Relaxed structures from a DFT study of interstitial O near the interface of SiO2 on Si0.75Ge0.25(001) strained to Si

They can include metastable forms and reference structures, such as a clean host or a free molecule. Learned potentials proposed many of the starting structures, and made any amorphous part.

A periodic cell (Ge40H12O139Si226, charge -2), relaxed in HSE06:
417
Lattice="10.8886 10.8886 0 -10.8886 10.8886 0 0.5327 0.1803 30.2467" pbc="T T T"
O -8.038 8.226 0.186
O 2.853 8.2 0.181
O -2.531 2.714 0.281
O -2.545 13.622 0.282
Si 1.692 7.106 0.603
Si -6.905 9.343 0.629
Si 3.965 9.33 0.642
Si -6.423 15.021 0.599
Si 4.446 15.036 0.62
Si 1.69 18.017 0.599
Si -1.704 9.123 0.734
Si 1.288 12.146 0.666
Si -9.562 12.173 0.722
Si -1.417 3.789 0.85
Si -3.401 7.391 0.78
Si -3.604 12.455 0.752
Si 7.28 12.457 0.779
Si -3.4 18.273 0.786
Si -1.701 20.005 0.761
Si -1.439 14.698 0.851
Si 2.868 5.424 1.836
Si 2.85 16.327 1.842
Si -2.547 5.53 1.984
Si -5.276 8.215 1.952
Si 0.119 8.211 1.966
Si 5.612 8.214 1.952
Si -8.033 10.927 1.99
Si 2.832 10.935 1.966
Si -5.181 13.659 2.041
Si 5.701 13.669 2.048
Si -2.56 16.42 2.009
Si 0.126 19.1 1.989
Si -2.56 10.859 2.093
Si 8.328 10.857 2.11
Si 0.083 13.504 2.146
Si 0.086 2.617 2.18
Si 1.544 4.082 3.306
Si -6.663 6.794 3.259
Si 4.228 6.789 3.259
Si 1.491 9.558 3.34
Si -6.652 12.31 3.322
Si 4.225 12.304 3.31
Si 1.531 14.965 3.294
Si -3.873 4.153 3.399
Si -1.164 6.817 3.375
Si -9.393 9.563 3.356
Si -4.002 9.565 3.402
Si 6.881 9.56 3.411
Si -3.888 15.04 3.407
Si -1.17 17.707 3.387
Si -1.244 12.189 3.502
Si 9.643 12.185 3.522
Ge 0.168 5.416 4.746
Ge -5.339 5.458 4.738
Si -7.999 8.178 4.664
Si -2.572 8.195 4.71
Si 2.886 8.178 4.654
Si -7.994 13.656 4.715
Si 2.89 13.657 4.704
Ge -5.345 16.344 4.747
Ge 0.166 16.298 4.747
Si -2.574 19.084 4.721
Si -2.561 2.763 4.782
Ge 0.14 10.832 4.828
Ge -5.358 10.922 4.778
Ge 5.522 10.925 4.775
Si -2.56 13.649 4.775
Ge 0.144 21.72 4.845
Ge -3.931 6.848 6.143
Ge 1.549 6.838 6.127
Si -6.714 9.515 6.133
Si 4.17 9.512 6.128
Ge 1.53 12.291 6.144
Si 4.204 14.977 6.146
Ge -3.936 17.734 6.148
Ge 1.548 17.722 6.129
Si -1.205 4.07 6.168
Si -1.262 9.49 6.182
Ge -9.356 12.294 6.156
Ge -3.944 12.305 6.174
Ge 6.939 12.304 6.172
Si -6.688 14.98 6.157
Si -1.21 14.956 6.167
Si -1.264 20.379 6.191
Si -2.57 5.432 7.514
Si 2.877 5.451 7.545
Si -5.338 8.204 7.525
Si 0.122 8.16 7.524
Si 5.546 8.204 7.525
Si -8.029 10.876 7.531
Si -2.585 10.888 7.544
Si 2.856 10.875 7.524
Si 8.299 10.89 7.545
Si -5.334 13.654 7.546
Si 5.553 13.654 7.543
Si -2.572 16.318 7.516
Si 2.881 16.336 7.54
Si 0.121 19.046 7.527
Si 0.131 2.736 7.559
Si 0.131 13.62 7.552
Si 1.518 4.076 8.893
Si -1.234 6.8 8.872
Si 4.204 6.842 8.906
Si -3.964 9.539 8.89
Si 1.485 9.516 8.876
Si 6.919 9.539 8.889
Si -6.7 12.281 8.866
Si -1.25 12.267 8.91
Si 4.188 12.276 8.859
Si 9.636 12.27 8.911
Si -3.932 14.975 8.892
Si 1.519 14.96 8.887
Si 6.958 14.975 8.888
Si -1.238 17.688 8.875
Si 4.206 17.729 8.903
Si 1.485 20.404 8.878
Si -2.593 8.161 10.217
Si -2.6 19.052 10.217
Ge 0.116 5.414 10.269
Si 2.843 8.203 10.277
Ge -5.36 10.919 10.264
Ge 0.109 10.861 10.282
Ge 5.524 10.917 10.264
Si -8.01 13.63 10.27
Si -2.595 13.635 10.292
Si 2.88 13.624 10.264
Si 8.293 13.638 10.293
Ge -5.314 16.334 10.281
Ge 0.115 16.298 10.263
Ge 5.577 16.331 10.278
Si 2.845 19.089 10.274
Ge 0.106 21.752 10.281
Si -1.292 9.476 11.635
Si 9.589 9.481 11.631
Si -1.24 4.071 11.693
Ge -3.918 6.832 11.691
Ge 1.506 6.799 11.684
Ge 6.966 6.836 11.697
Si -6.733 9.578 11.667
Si 4.156 9.575 11.673
Ge -9.367 12.262 11.674
Ge -4.001 12.306 11.712
Ge 1.528 12.256 11.671
Ge 6.879 12.31 11.707
Si -6.672 14.962 11.682
Si -1.242 14.959 11.691
Si 4.215 14.957 11.675
Ge 1.504 17.684 11.677
Si 0.13 2.72 13.042
Si 0.035 8.115 13.017
Si -5.351 8.24 12.979
Si 5.534 8.242 12.995
Si -2.666 10.813 12.986
Si 8.216 10.823 12.982
Si 0.132 13.602 13.029
Si 0.029 19.003 13.002
Si -2.565 5.426 13.091
Si 2.907 5.427 13.067
Si -8.042 10.906 13.126
Si 2.847 10.9 13.132
Si -2.567 16.318 13.09
Si 2.902 16.306 13.059
Si -5.37 13.676 13.163
Si 5.512 13.675 13.163
Si -1.282 12.171 14.242
Si 1.411 9.441 14.326
Si 9.585 12.185 14.25
Si 4.247 17.775 14.344
Si 1.399 20.335 14.304
Si 1.542 4.051 14.397
Si 4.248 6.889 14.371
Si -4.027 9.519 14.416
Si 6.861 9.535 14.419
Si 1.53 14.932 14.389
Si -1.267 6.804 14.491
Si -3.926 15.022 14.495
Si 6.957 15.023 14.493
Si -1.267 17.698 14.485
Si -6.727 12.308 14.556
Si 4.153 12.31 14.56
Si -0.013 10.749 15.603
Si 10.876 10.765 15.585
Si 2.791 8.158 15.712
Si -2.53 13.525 15.677
Si 8.344 13.539 15.703
Si 2.781 19.041 15.668
Ge 0.187 5.41 15.795
Ge -5.144 5.748 15.821
Ge 5.758 5.749 15.841
Si -2.665 8.197 15.806
Si 8.239 8.223 15.799
Ge 0.174 16.289 15.785
Si 3 2.974 15.943
Ge -5.334 10.902 15.893
Ge 5.559 10.922 15.902
Si 2.966 13.846 15.946
O 1.041 0.905 16.3
O 1.027 11.76 16.359
Si -0.84 3.628 16.965
Si -0.842 14.502 16.96
Si 4.166 15.491 17.039
Si 4.189 4.607 17.08
Si 1.784 6.572 17.122
Si -6.958 9.588 17.073
Si 3.948 9.614 17.1
Si -1.512 9.735 17.084
Si 9.384 9.768 17.082
Si -3.613 12.045 17.128
Si 1.782 17.462 17.081
Si 7.261 12.066 17.171
Si 0.783 2.023 17.446
O 2.289 2.637 17.437
O 2.27 13.516 17.449
Ge -3.991 7.158 17.513
Ge 6.921 7.183 17.506
Si 0.763 12.894 17.49
O 3.002 5.606 17.634
O -2.55 10.896 17.618
O 8.344 10.921 17.635
O 2.993 16.497 17.606
H -7.897 10.52 17.752
H 3.012 10.545 17.784
H -1.298 4.016 18.31
O -5.886 14.879 18.341
H -1.307 14.908 18.295
O 4.99 14.862 18.283
O 1.055 7.198 18.428
O -0.933 8.936 18.388
O -4.103 12.927 18.4
O 1.069 18.122 18.381
O -0.927 19.858 18.388
O 6.756 12.904 18.477
Si -5.619 8.527 18.619
Si 5.326 8.574 18.628
O 0.291 1.245 18.77
O 0.245 12.151 18.818
Si -4.588 14.299 19.105
Si 6.233 14.295 19.131
O -3.368 15.378 19.146
Si -0.277 18.572 19.141
O -3.414 4.46 19.2
O -1.343 6.401 19.178
Si -0.302 7.659 19.173
O -1.312 17.315 19.163
Si -2.918 6.007 19.408
O -5.076 9.832 19.447
Si -2.888 16.92 19.387
O 5.926 9.863 19.46
O -6.189 7.471 19.739
O 4.746 7.546 19.767
Si 0.045 1.249 20.366
Si -0.077 12.091 20.411
O -5.056 13.977 20.588
O 5.64 14.042 20.59
O 0.152 19.044 20.618
O 0.097 8.129 20.656
O -1.656 11.96 20.74
O 9.35 12.076 20.743
O 0.696 2.607 20.907
O -10.167 10.78 20.942
O -3.152 6.333 20.984
Si -5.319 10.348 20.979
Si 5.651 10.41 20.97
O 0.648 10.742 20.961
O 4.656 11.668 21.036
O 0.541 13.446 21.004
O -3.136 17.247 20.959
O -6.238 11.669 21.06
O -7.612 13.844 21.276
Si -6.404 7.603 21.354
Si 4.572 7.673 21.382
Si -6.147 13.221 21.506
Si 4.633 13.207 21.544
O 3.121 13.712 21.486
O 1.613 4.965 21.629
Si 0.004 9.419 21.644
O -3.883 10.681 21.558
O 7.068 10.875 21.561
Si 0.078 20.329 21.596
O 3.052 7.264 21.729
O -6.131 9.156 21.732
O 2.99 17.982 21.673
Si 1.806 3.35 21.811
O 4.947 9.2 21.786
O 1.485 15.718 21.843
O 9.393 9.721 21.871
Si 8.616 11.137 21.857
O -1.55 9.674 21.961
Si -2.374 11.085 21.953
Si 1.626 14.09 22.015
O -5.37 6.695 22.185
O 5.546 6.692 22.191
Si -3.886 6.123 22.427
Si -3.846 17.017 22.414
Si 2.348 6.068 22.561
Si 2.313 16.858 22.633
O -3.879 15.468 22.841
O -3.93 4.557 22.852
O 0.817 9.12 22.996
O -5.625 13.433 23.008
O 5.275 13.369 23.016
O 0.859 20.038 22.962
O 1.516 2.841 23.312
O 3.495 5.238 23.334
O 8.752 11.841 23.29
O -2.326 11.859 23.3
O 3.506 16.095 23.392
O 1.429 13.552 23.501
O -3.177 6.942 23.621
O -3.15 17.897 23.581
O 1.358 6.671 23.67
O 1.391 17.596 23.726
Si -4.583 14.374 23.846
Si 6.218 14.391 23.847
H 0.597 13.299 23.957
H 1.977 3.244 24.052
Si 0.679 8.044 24.189
Si 0.709 18.979 24.177
O -0.841 18.71 24.43
O -0.853 7.716 24.474
Si 8.125 12.127 24.742
O -3.57 13.514 24.671
O 7.275 13.493 24.673
Si 3.98 5.116 24.861
O 5.353 15.213 24.924
O -5.504 15.252 24.871
Si 3.944 16.007 24.937
Si -2.261 18.162 24.913
Si -2.287 7.205 24.953
Si -2.56 12.203 24.978
O -0.895 12.678 25.036
O -3.532 10.744 25.114
O 7.197 10.864 25.185
O 2.786 4.242 25.548
O 4.122 6.581 25.512
O 1.383 8.585 25.516
O 4.177 17.503 25.495
O 1.375 19.587 25.496
O -2.11 5.781 25.738
O 9.374 12.351 25.743
O 2.791 15.24 25.711
O -2.108 16.792 25.738
O 8.01 8.441 25.865
O -5.377 8.86 25.917
O -2.903 8.298 25.961
O 5.487 8.841 25.951
Si -3.911 9.585 26.129
H -8.02 10.643 26.103
H 2.813 10.576 26.125
Si 6.915 9.59 26.156
O 0.81 2.71 26.4
O 0.785 13.622 26.523
Si 4.603 7.648 26.627
Si -6.26 7.695 26.604
Si 2.165 9.387 26.685
Si -8.687 9.46 26.655
O -2.446 12.374 26.656
Si -0.873 13.038 26.678
Si 2.091 3.59 26.847
Si -0.68 2.248 26.872
Si 2.029 14.471 26.912
O -1.484 3.611 27.242
Si -1.875 5.193 27.222
O -7.582 8.41 27.233
O -1.378 14.596 27.158
Si -1.818 16.104 27.185
O 3.301 8.356 27.263
O -7.707 13.54 27.564
O 3.183 13.528 27.586
O -5.502 15.039 27.648
O 5.458 6.822 27.734
O -5.445 6.852 27.747
O -3.967 10.099 27.683
O 6.95 10.194 27.668
O 5.382 15.05 27.677
O 1.671 4.781 27.843
O 1.159 20.847 27.802
O -0.656 6.031 27.919
O 1.16 9.793 27.874
O -0.366 11.995 27.947
O -0.63 17 27.901
O -5.494 12.327 27.987
O 5.432 12.368 28.012
O 1.724 15.672 27.978
O -3.193 16.312 28.044
O -0.486 1.184 28.087
O -3.227 5.394 28.076
Si -6.246 13.72 28.231
Si 4.61 13.742 28.253
Si -4.768 16.338 28.3
Si 6.073 16.369 28.325
Si 0.172 10.749 28.743
Si -4.664 11.125 28.691
Si 6.191 11.14 28.737
Si 0.617 5.542 28.791
Si 11.079 10.774 28.798
Si 0.612 16.472 28.794
O -0.947 9.746 29.416
O 9.972 9.766 29.436
O 1.42 6.734 29.528
O 1.394 17.698 29.533
H -3.153 7.32 29.599
O -5.736 10.246 29.571
O 5.142 10.22 29.565
H -3.139 18.207 29.601
O -3.636 11.823 29.722
O 7.267 11.815 29.733
O -6.434 14.046 29.816
O 4.451 14.048 29.847
O 0.048 4.489 29.871
H 2.398 13.258 29.945
O -0.001 15.492 29.92
O -5.049 16.265 29.915
O 5.808 16.294 29.938
H 2.428 2.416 30.013
O 0.961 11.207 30.105
O -9.886 11.263 30.105
